Task: estimate the HSE06 on r2SCAN+rVV10 geometries result for monolayer GaSe on a polar monolayer of α-In2Se3-type Al2Se3 (1×1 on 1×1 cells, the polar layer strained to fit, the polar layer's dipole towards GaSe, which lies on its fourfold side) (remark: not checked against measurements).
Answer: conduction band offset (GaSe's edge minus the polar layer's) -0.579 eV and conduction band edge of GaSe relative to the vacuum below the polar layer -5.263 eV